DFT results

formula, space group, functional, remark, energy of mixing from InGa2As2Sb and InGa2N2Sb in the Cm structure [meV/atom]
In2Ga4AsN3Sb2, P1, optB86b-vdW, doubtful: it includes the strain energy of another functional's geometry, 20.54